First-principles data

r²SCAN run on Ta2Nb3V (R-3m, no. 166) finished: enthalpy of formation = 0.07 eV atom⁻¹
MS-B86bl run on RuCoNiAl3 (P4mm, no. 99), +2% isotropic strain within the (001) plane finished: volume per atom = 12.6 Å³/atom